{"compound": "clean monoclinic HfO2(-111) surface", "system": "F atom (bonded to Mo; F-Mo 1.82 Å; one of 2 alike) of intact adsorbed MoF6, coverage 0.76 per nm²", "method": "r2SCAN on r2SCAN+rVV10 geometries", "remark": "at best metastable, as a reacted form is lower", "F Bader charge (ground state) [e]": -0.51}
{"compound": "amorphous In-Ga-Zn oxide (In:Ga:Zn = 3:1:1)", "system": "O atom (bonded to 1 In and 2 Ga; to 2 In and 2 Ga without the defect; 2.61 Å from the defect) at an O vacancy holding two H (charge +2; as one H on metal and a hydroxyl; the missing O was bonded to 1 In and 3 Zn; nearest metals In at 2.0 Å, Zn at 2.1 Å, Zn at 2.3 Å, Zn at 2.8 Å and Zn at 3.1 Å)", "method": "r²SCAN", "remark": "not checked against measurements; a learned potential made the glass; without the cell's charged background, about 0.2 eV higher per unit of positive charge; with the core hole its sign may differ", "initial-state O 1s binding energy relative to the average for oxygen in the defect-free film [eV]": 0.01, "initial-state O 1s core-level shift (CLS) from the same atom's binding energy in the pristine structure [eV]": 0.09}
{"compound": "one Na atom on an ideal, vacancy-free hexagonal bilayer SiO2 film (free-standing)", "system": "where it lands", "method": "r2SCAN+rVV10", "remark": "this method missed its lab check", "out-of-plane distance from the centre plane of the sheet [Å]": 3.07}
{"compound": "paired Al_Hf and V_O at the 180° DW on (100) in o-Hf0.5Zr0.5O2 (Pca2_1)", "system": "with the tetragonal pattern reversed and the polar layers in register, cations ordered in planes that alternate along c, charge +1, defect at (0, 0, 0) and (0.25, -0.25, 0.25) of the non-polar parent's cell, 3-fold O site, one defect per 51 Å² of wall", "method": "PBEsol on r2SCAN+rVV10 geometries", "remark": "not checked against measurements; the defect changes its form as the wall passes; uncorrected for its images' field, which can attract the wall", "defect energy offset between the two domains, magnitude [eV]": 0.012}
{"compound": "gas-phase reaction Al(CH3)BrCl → AlBr + CH3Cl", "method": "optB88-vdW//PBE0-D3(BJ)", "remark": "the same calculation in ωB97M-V missed its lab check on main-group barriers", "ΔH‡(298 K), single step [kJ mol⁻¹]": 373.0}
{"compound": "hexafluoroacetylacetone (enol) adsorbed on α-quartz SiO2(0001) with 9.7 geminal silanols per nm²", "system": "coverage 0.70 per nm², intact", "method": "r2SCAN+rVV10", "surface deformation energy [eV]": 0.22, "ΔE_def of the adsorbate [eV]": 0.04, "ΔE_int of the deformed adsorbate and slab [eV]": -0.90, "nonlocal dispersion contribution to the adsorption energy [eV]": -0.38}
{"compound": "aqueous oxidation of the Si-B bond of SiH2(OH)-BH3⁻ (a cluster model of boron-doped silicon) by HO2⁻", "system": "3 further explicit waters, etchant at 1 mol/L, an alternative to the lowest path found, multistep oxidation", "method": "ωB97M-V/C-PCM//B3LYP-D4", "remark": "this method missed its lab check; continuum solvation is poor at so high a charge", "Gibbs energy of activation at 25 °C taken as the largest increase from the reactants or any preceding minimum [kJ mol⁻¹]": 89.0}
{"compound": "bare silicon (100) with p(2×2) dimer buckling", "system": "one impact of a neutral 12 eV He atom, incident along the normal, on a line that passes 1.79 Å from Si at the top and 0.84 Å from Si 1.4 Å below the top, slab at 0 K, depths below the host's highest atom, negative above it", "method": "r2SCAN molecular dynamics", "remark": "one trajectory, not a mean", "projectile depth d(t = 0.5 fs) [Å]": -2.42, "projectile depth d(t = 3.3 fs) [Å]": -1.77, "projectile depth d(t = 6 fs) [Å]": -1.12, "projectile depth d(t = 8.9 fs) [Å]": -0.48, "projectile depth d(t = 11.9 fs) [Å]": 0.15, "projectile depth d(t = 15.2 fs) [Å]": 0.74}
{"compound": "AlN", "space_group": "P63mc", "system": "cleavage through a sheet of Sc on Al sites in the (10-10) plane, wurtzite structure, 1.62 Sc per nm² or 1 per 4 primitive cells of the plane, neutral cell, cut between atomic planes 1.79 Å apart, with Al and N outermost on both sides", "method": "r²SCAN", "remark": "not checked against measurements", "change in rigid work of separation per Sc atom relative to the pure crystal [eV]": -0.92, "ideal cleavage strength (rigid separation) [GPa]": 42.5, "relative change in maximum cleavage stress compared with the pristine crystal [%]": -4.7}
{"compound": "TS1 for HF-assisted Si–N hydrolysis of Si(OH)3-N(SiH3)2 (Si3N4 cluster model) in water", "system": "3 further explicit waters, etchant at 1 mol/L, associative path; at this point: Si-O forms", "method": "ωB97M-V/SMD//B3LYP-D4", "WBI of the Si–N bond to the leaving group": 0.50, "intrinsic atomic orbital (IAO) charge on the Si center [e]": 1.86, "leaving-nitrogen IAO charge [e]": -1.09, "Wiberg index of the developing Si···O bond": 0.16}
{"compound": "an adlayer of NH3 on Si-terminated IrSi(011) (axes b < a < c)", "system": "1.57 nm² cell", "method": "r2SCAN+rVV10//rev-vdW-DF2", "remark": "not checked against measurements; the program warned about an electronic state", "mean adsorption energy per adsorbate at 5.1 per nm² (negative values mean binding) [eV]": -0.90}
{"compound": "the reaction MoH2(cyclo[CCHCHCHCH])(Cp)* → MoH2(Cp)* + cyclo[CCHCHCHCH]* on Si-terminated tetragonal MoSi2(112)", "method": "RPBE//rev-vdW-DF2", "remark": "the barrier may be far too high, as the path may not begin at the reactant's lowest pose; an earlier saddle may be higher; no saddle, and the path may rise further", "Ea along the proposed path (from the adsorbed reactant) [eV]": 0.92}
{"compound": "N2H4(a) → 2 NH2(a) over the Hf/N-terminated HfN(100) facet", "method": "rev-vdW-DF2", "remark": "the program warned about an electronic state", "nitrogen–nitrogen distance in the transition structure (bond being broken) [Å]": 1.69, "abs(ν_imag) at the TS, rigid slab [cm-1]": 689, "net Bader charge of the adsorbate at the transition state [e]": -0.31, "ZPE difference between transition state and initial state [eV]": -0.10}
{"compound": "B-doped GaAs (F-43m, 6.25% of Ga sites substituted, 1.4×10²¹ cm⁻³)", "system": "periodic array of neutral dopants, at the undoped r2SCAN lattice, no spin-orbit coupling", "method": "HSE06 on r2SCAN geometries", "remark": "not checked against measurements", "zone-folding-corrected conduction-band group velocity relative to the undoped band's, at the Fermi level that one electron per dopant would give": 0.97, "conduction-band unfolding weight at the nominal Fermi energy for one electron per impurity [%]": 90, "B-projected weight of the conduction band at the EF expected for one electron per dopant [%]": 4.3, "conduction-band character from the original atom on the dopant site before substitution, at the one-electron-per-dopant Fermi level [%]": 3.9}
{"compound": "La2Si2O7 with an amorphous structure", "system": "reaction Si-O + H2O → Si-OH + H-O of one molecule with one Si-O bond, at one 1.61 Å bond picked for a low transition state, with the attacked Si bonded to 4 O, and the leaving O to 1 Si and 2 La at angles of 115° and 144° to the bond", "method": "PBE0-D3(BJ) on r2SCAN+rVV10 geometries", "remark": "a learned potential made the glass", "computed gamma-point energy gap of the simulation cell before exposure to the molecule [eV]": 6.68, "computed zone-centre energy gap of the cell before the neighbouring molecule reacts [eV]": 6.73}
{"compound": "Li2IrIn", "space_group": "F-43m", "system": "r2SCAN structure", "method": "HSE06 + Boltzmann transport with a constant mean free path", "remark": "not checked against measurements", "transverse ordinary magnetoresistance Δρ/ρ0 (three-axis mean, B × mean free path = 100 T·nm) [%]": 0.56, "transverse ordinary magnetoresistance Δρ/ρ0 (three-axis mean, B × mean free path = 1000 T·nm) [%]": 20, "longitudinal orbital MR (three-axis average, field × mean free path = 100 T nm) [%]": 0.23, "longitudinal orbital MR (three-axis average, field × mean free path = 1000 T nm) [%]": 5.5}
{"compound": "wurtzite GaN", "space_group": "P63mc", "system": "Zr on Ga's site, charge +1, atom: Ga with 4 N at 1.93 to 1.97 Å, 3.3 Å from the defect", "method": "r2SCAN ΔSCF", "remark": "such values missed their lab check, which had only other elements", "Ga 2p XPS chemical shift relative to the defect-free host [eV]": 0.45, "Ga 2p initial-state CLS vs. defect-free bulk [eV]": 0.48, "ΔEB(Ga 2p) due to final-state effects (vs. the pristine host) [eV]": -0.03}
{"compound": "the third intermediate in the aqueous cleavage of the Si-C bond of Si(CH2SiH3)2(OH)-CH2SiH3 (a cluster model of SiC or SiCO) by acid hydrolysis with H3O⁺", "system": "3 further explicit waters, etchant at 1 mol/L, dissociative path; at this point: with the bond broken and nothing in its place", "method": "B3LYP-D4/C-PCM", "d(Si–C) for the bond to the leaving group [Å]": 3.819}
{"compound": "a bilayer of H-WSTe (S-W-Te from the bottom) on MoSe2 in AbA CbC stacking", "system": "sites lettered from the bottom, anions in capitals, strained to a common lattice", "method": "rev-vdW-DF2", "remark": "not checked against measurements", "E_VBM − E_vac (top side) [eV]": -3.899, "E_CBM − E_vac (top side) [eV]": -3.280}
{"compound": "molybdenum diiodide (MoI2)", "space_group": "Cmce", "method": "rev-vdW-DF2", "highest phonon wavenumber, LO-TO splitting not included [cm-1]": 291, "E_ZPE [eV/atom]": 0.025, "phonon entropy at 298 K per mole of formula units [J/(mol K)]": 124.3}
{"compound": "elementary step CH3NH2* + * → CH2NH2* + H* on θ-CuAl2(001) with Al termination", "method": "rev-vdW-DF2", "remark": "not checked against measurements", "reaction energy for separately adsorbed reactants and products [eV]": 0.29}
{"compound": "surface reaction CHCHCHC(ads) + O(ads) → CCHCHC(ads) + OH(ads) on Ir(111)", "method": "r2SCAN+rVV10//rev-vdW-DF2", "remark": "the same calculation in rev-vdW-DF2 missed its lab check", "reaction barrier referenced to the separately adsorbed reactants [eV]": 1.49}
{"compound": "the gas-phase dissociative ionization e⁻ + TeH(NMe2) → Te(NMe2)⁺ + H + 2 e⁻", "method": "B2GP-PLYP-D3(BJ)//ωB97X-D3(BJ)", "remark": "not checked against measurements", "thermochemical threshold at 0 K [eV]": 9.81}
{"compound": "reaction (Cp)* → cyclo[CCHCHCHCH]* + H* on Al/Ni-terminated NiAl(110) precovered with 12.8 Al per nm²", "system": "0.94 nm² cell", "method": "rev-vdW-DF2", "remark": "this method missed its lab check on clean surfaces' barriers", "Ea,rev (from separately adsorbed products) [eV]": 1.12, "transition-state energy relative to that on the clean surface, both referenced to the gas phase [eV]": 0.37}